Within PBE+U, CsVW₂O₉ (Cccm, no. 66) is found to have a largest spin moment on one atom of 0.000 μB.
Mo₂NiB (I4̄, no. 82) was studied in DFT (PBE), where its largest spin moment on one atom equals 0.000 μB.
Within PBE+U, Ca₃ScMnO₆ (C2/c, no. 15) is found to have a largest spin moment on one atom of 3.760 μB.
Within AM05+U, CdMn₂ZnSe₄ (Pm, no. 6) is found to have a largest spin moment on one atom of 4.506 μB.
RbCo₂F₇ (Cmmm, no. 65) was studied in PBE+U, where its largest spin moment on one atom equals 3.200 μB.
SrMnO3 (P63/mmc) was studied in PBEsol+U, where its largest spin moment on one atom equals 3.037 μB. Experimentally, SrMnO3 (cubic perovskite, Pm-3m) has an ordered moment of 2.6 μB (for Mn).
Within HSE03, CoMgAl₄O₈ (F4̄3m, no. 216) is found to have a largest spin moment on one atom of 2.676 μB.
Within DFT (PBE), CdMnSe2 (I-42d) is found to have a largest spin moment on one atom of 4.062 μB.
Within r2SCAN meta-GGA, Cs₂FeS₂O₈ (R3̄m, no. 166) is found to have a largest spin moment on one atom of 3.710 μB.
Within DFT (PBE), Zr₅CoSb₃ (P6₃/mcm, no. 193) is found to have a largest spin moment on one atom of 0.000 μB.
Within r2SCAN meta-GGA, Na₄TlVO₄ (Pmmn, no. 59) is found to have a largest spin moment on one atom of 1.750 μB.
Within r2SCAN meta-GGA, FeSeO4 (Cmcm) is found to have a largest spin moment on one atom of 3.670 μB.